Computed values

| formula | symmetry | case | theory | mean Li–O distance (defect Li to 3 O neighbours) [Å] | mean Mg–O distance (defect Mg to 4 O neighbours) [Å] |
|---|---|---|---|---|---|
| wurtzite ZnO | P63mc, #186 | (Mg_Zn–Li_i) defect complex, Cs-symmetric defect, net charge +1 | PBEsol at r2SCAN's lattice | 1.925 | 1.981 |